formula  space group  case  method  remark  result
AlCoSi  F-43m, #216  neutral Al(Si) center, supercell size: 24 atoms  HISS  -  density of states within about 0.4 eV of the Fermi level 0.438 states/eV per atom
Au2SrP  I-4m2, #119  (100) surface plane, film 6.5 angstroms in thickness  r2SCAN meta-GGA  -  surface energy 0.8 J/m²
Sn4Ni2Co  C2/m, #12  (110) surface plane, film 3.8 angstroms in thickness  WC  -  density of states within about 0.2 eV of the Fermi level 0.925 states/eV per atom; spin polarisation near the Fermi level -52.13 %; largest spin moment on one atom 1.670 μB
L12 Ni3Si  -  Na(Si) center, substitution level 1/8  GGA-PBEsol  doubtful  net spin moment of the cell 0.679 μB
AgAuPdSn  P3m1  (11-20) surface, 9.2 Å film  HSE06 hybrid DFT  -  density of states within about 0.2 eV of the Fermi level 0.286 states/eV per atom
MgBeSn2As4  I-4  (100) surface, 11.6 Å film  r2SCAN meta-GGA  -  surface energy 0.8 J/m²
YCuSe2  P3m1  (11-20) surface, 4.0 Å film  AM05  doubtful: it includes the strain energy of another functional's geometry  surface energy 0.5 J/m²
fcc Ru  -  (110) surface plane, film 16.0 angstroms in thickness  AM05  doubtful: it includes the strain energy of another functional's geometry  surface energy 3.3 J/m²
Hf2PdGe2  P4/mbm  (100) surface, 9.8 Å film  HSE12  -  calculated band gap 0.0 eV
corundum-type In2S3  -  Sb(S) center, substitution level 1/24  r2SCAN meta-GGA  -  net spin moment of the cell 1 μB; largest spin moment on one atom 0.320 μB
ZnCuAuHf  F-43m, #216  (110) surface plane, film 4.5 angstroms in thickness  DFT-LDA  -  work function 4.5 eV
Si4Ge3Sn  Cm  -  GFN1-xTB (tight binding)  -  volume 24 Å³ per atom